Calculated properties

Compound, Space group, Case, Theory, Result
Mg5Ni8O13, P3, -, r2SCAN+U, calculated minimum vertical gap between the valence and conduction bands 3.88 eV
BeCu2LuNi2, "Cmmm, no. 65", -, PBEsol, volume 12.7 Å³ per atom
GaNa3O4V, "P3m1, no. 156", -, r2SCAN, middle principal plasma frequency normalised by the highest 0.90; solar absorptance α_s (flat surface) 65 %; luminous transmittance in daylight (10 nm film) 95 %; −Re(ε)/Im(ε) at a wavelength of 633 nm 0.00; spectral reflectance at 633 nm 16 %; mean imaginary relative permittivity ε″ due to interband transitions in the 800–2500 nm range 2.5
In2O5Te, "P-1, no. 2", -, r2SCAN+rVV10, volume 15.1 Å³ per atom
Ir2Si3Te3, "R-3, no. 148", -, r2SCAN+rVV10, elastic shear modulus 78 GPa; Young's modulus of elasticity 192 GPa
I2Zr, "R-3m, no. 166", "temperature: 600, bands: hse06, carriers: electrons, doping: 19", "AMSET without the carriers' screening of phonons (r2SCAN's bands fitted to HSE06's, with spin-orbit coupling)", "μ_e (AMSET, 600 K) 403 cm2/V·s; AMSET electron mobility along the second-best axis at 600 K 370 cm2/V·s; relative contribution of polar optical phonons to electron scattering in the pure crystal at 600 K 17 %; polar optical phonon scattering rate of electrons in the pure crystal at 600 K 1.2 per ps; μ_n from AMSET at 600 K and 10¹⁹ electrons/cm³ 103 cm2/V·s; electrical conductivity at an electron concentration of 10¹⁹ cm⁻³ and 600 K (AMSET) 165 S/cm"
PdRa6Te3, "P-3m1, no. 164", -, r2SCAN+rVV10, calculated VBM–CBM gap 0.00 eV
LiCu2Bi7Sb2, R3m, -, r2SCAN+rVV10, incompressibility 41 GPa
Cu2S, P-3m1, (02-21) surface, r2SCAN+rVV10, vacuum work function 4.98 eV
AlAs2NaSi3, "R3m, no. 160", -, r2SCAN, volume 22.0 Å³ per atom
La4Ru2Cl, R-3m, (0001) surface, r2SCAN+rVV10, vacuum work function 2.61 eV
Ir7Li6Os8, "P-3m1, no. 164", -, r2SCAN, volume 13.8 Å³ per atom
CrN3O3Ti3, "R3, no. 146", -, r2SCAN, formation energy from the elements -2.18 eV per atom
Be5CuRe8, "P4/mmm, no. 123", -, r2SCAN, calculated VBM–CBM gap 0.00 eV
HfIn3O6, "R-3, no. 148", -, r2SCAN, formation energy from the elements -2.20 eV per atom
Ba3O9Y4, "R3, no. 146", -, PBEsol, slope of wavenumber versus pressure for the highest mode at the Brillouin zone centre 7.87 cm⁻¹ per GPa; Grüneisen parameter γ of the highest Γ-point mode 1.36; pressure derivative of the highest Raman-active phonon frequency 7.87 cm⁻¹ per GPa; lowest mode Grüneisen parameter among Γ-point phonons above 50 cm⁻¹ 0.54; B (hydrostatic compression) 112 GPa; highest Γ-point phonon frequency without LO–TO splitting 647 cm-1